Simulation summary

DFT-HSE06 predicts that TiCuTlSe3 [No. 11] has a calculated E_g of 0.82 eV.